First-principles data

Crystal & Theory & Distance from the central Zr to the ligand Cl atom [Å] & Distance from the central Zr to the ligand O atom [Å] & IAO partial charge of the central Zr atom [e] & q_Bader(Zr), central atom [e] \\
\hline
gaseous ZrCl3(OSiMe3) & PBE0-D3(BJ) & 2.342 & 1.872 & 1.38 & 2.46 \\